Ru3Rh in Pm-3m, No. 221 | SCAN (remark: doubtful) | energy of mixing from Rh and Ru in the Fm-3m structure -5.544 meV/atom